With r²SCAN + SOC, we obtain for AgVF6 (R-3m) a SOC-induced valence-band spin splitting of 0.00 meV, a valence-band linear Rashba/Dresselhaus spin-splitting coefficient of 0.00 eV Å, a conduction-electron spin splitting of 0.00 meV and a coefficient α of the linear-in-k spin splitting in the conduction band of 0.00 eV Å.